Within PBE0@PBE, double perovskite Cs₂NaYBr₆ ((001) biaxial strain, ε = +0.8%) is found to have a calculated VBM–CBM gap of 6.45 eV.
lutetium aluminum hydride (LuAlH₆) [#166] was studied in DFT (PBEsol), where its calculated VBM–CBM gap equals 1.74 eV.
Sc₄Co₂Sn₅ intermetallic [#12] was studied in PBEsol+DMFT, where its calculated VBM–CBM gap equals 0.00 eV.
Within mBEEF, niobium tin selenide (Nb₂Sn₃Se₁₀) [#12] (keeping the Nb₂Sn₃S₁₀ lattice) is found to have a calculated VBM–CBM gap of 0.00 eV.
Within DFT-LDA, As3 B4 P1 [#215] is found to have a calculated VBM–CBM gap of 1.10 eV.
Within DSH, Ag1 Ba1 Na1 S4 Ti1 [#82] is found to have a calculated VBM–CBM gap of 2.49 eV.
Within LAK, cadmium tin zinc selenide (Cd₂Sn₂ZnSe₅) [#160] is found to have a calculated VBM–CBM gap of 0.00 eV.
Mg2Pb2S2TeSe [Pm] was studied in hybrid DFT (HSE06), where its calculated VBM–CBM gap equals 1.99 eV.